{"formula": "2H-molybdenum disulphide", "sg": "P6₃/mmc", "case": "Ti(Mo), polytype 2H, measured unit-cell dimensions, charge q = -2", "xc": "DFT-r2SCAN", "remark": "such values missed their lab check, which had only other elements", "ΔEB(S 2p) relative to the perfect crystal (initial state, mean of 6 atoms 2.4 Å from the defect centre) [eV]": -1.34, "ΔEB(Mo 3d) relative to the perfect crystal (initial state, mean of 6 atoms 3.2 Å from the defect centre) [eV]": -0.96, "ΔEB(S 2p) relative to the perfect crystal (initial state, mean of 3 atoms 4.0 Å from the defect centre) [eV]": -0.77}